Simulation summary

vdW-DF predicts that Pb3C2Ge (space group #156) has a density of states within about 0.2 eV of the Fermi energy of 0.235 states/eV per atom. r2SCAN gives the (100) facet of WCrSi4 (space group #12) (11.5 Å thin film) (remark: doubtful) a density of states within about 0.2 eV of the Fermi energy of 0.395 states/eV per atom. PBE gives the (10-10) facet of Cd3In (space group #166) (3.9 Å thin film) a density of states within about 0.2 eV of the Fermi energy of 0.589 states/eV per atom. r2SCAN gives GdYGe2 (space group #38) a density of states within about 0.2 eV of the Fermi energy of 0.498 states/eV per atom, a mean Fermi velocity ⟨v_F⟩ of 4.472 10⁵ m/s, a spin polarisation of the electronic states near the Fermi level of -7.75 % and a maximum local spin moment of 7.133 μB.